DFT results

Task: estimate the r²SCAN result for AlP (F-43m) (in tension along [100], other stresses relaxed) (remark: past the first instability in r2SCAN).
Answer: minimum Al–P distance at maximum stress among atoms that are neighbors in the unstrained crystal 2.62 Å and d_max(Al–P) at peak stress over pairs that are neighbors at zero strain 2.62 Å